DFT results

| formula | symmetry | case | method | remark | result | experiment |
|---|---|---|---|---|---|---|
| Pd8Ti (1 1 0) surface | I4/mmm, tetragonal | slab: large | the study of adsorption in HSE06+D4 (starting from r2SCAN's structures) | - | HSE06+D4 adsorption energy of oxygen 1.31 eV; CO adsorption energy (HSE06+D4) -1.97 eV; oxygen adsorption energy minus CO adsorption energy from HSE06 with the D4 dispersion correction 3.28 eV | - |
| Cu2NaSbSe4 | I-42m, tetragonal | - | r2SCAN+rVV10 | - | magnetization M 0.0 μB per atom | - |
| Zn2(AsO4)(OH) | Pnnm | - | DFT (r2SCAN) | - | volumetric mass density 4.45 g/cc; formation energy with respect to competing phases -21 meV/atom; E_coh 3.97 eV/atom | density 4.48 g/cm³ (adamite, single crystal) |
| SnGa2BeP4 | I-4, tetragonal | - | DFT (r2SCAN) | - | modulus of elasticity in shear 56 GPa; Young's modulus 137 GPa | - |
| V2Pb2SrO8 | R-3m, rhombohedral | - | DFT (r2SCAN) | - | formation energy per atom -2.4 eV/atom | - |
| AgCuCdSiSe4 | I-4 | - | hybrid DFT (HSE06) | - | computed electronic band gap 1.7 eV | - |
| Ir8Ru3Hf3CsSb2 | P4/mmm, tetragonal | - | DFT (r2SCAN) | - | volumetric mass density 14.20 g/cc; formation energy with respect to competing phases 128 meV/atom; E_coh 6.48 eV/atom; DOS at the Fermi level 0.79 per eV per atom | - |
| Hf12N13 (10-11) surface | R-3, rhombohedral | - | DFT (PBEsol) | - | surface energy σ 2.1 J m-2 | - |
| Al2MgN2 | R-3m, rhombohedral | - | DFT (r2SCAN) | - | volumetric mass density 3.14 g/cc; formation energy with respect to competing phases 208 meV/atom; E_coh 4.79 eV/atom | - |
| PtGe2 (platinum digermanide) | Cmce, orthorhombic | - | DFT (r2SCAN) | - | volumetric mass density 10.86 g/cc; formation energy with respect to competing phases 52 meV/atom; E_coh 4.76 eV/atom; DOS at the Fermi level 0.20 per eV per atom | - |
| Cu3O4 | P4/mnc, tetragonal | - | r2SCAN+U | - | magnetization M 0.0 μB per atom | - |
| Mn4Nb2Si5 (1 0 0) surface | Ibam, orthorhombic | - | DFT (r2SCAN) | on (100), next to Mn and Nb | r2SCAN energy of NH3 fragments coadsorbed on neighboring sites -0.59 eV | - |
| Cu3O | I-4m2, tetragonal | - | DFT (r2SCAN) | - | volumetric mass density 7.09 g/cc; formation energy with respect to competing phases 133 meV/atom; E_coh 3.88 eV/atom; DOS at the Fermi level 0.18 per eV per atom | - |
| Cu6Ni8Sb5 | I-4, tetragonal | - | DFT (r2SCAN) | - | formation energy per atom -0.1 eV/atom | - |
| CaBa2B2N4 (0 0 1) surface | Cmmm, orthorhombic | - | r2SCAN+rVV10 | may be polar | surface energy σ 0.9 J m-2 | - |
| Si2O3S2 (1 1 2) surface | C2/c, monoclinic | - | DFT (r2SCAN) | - | workfunction 7.0 eV | - |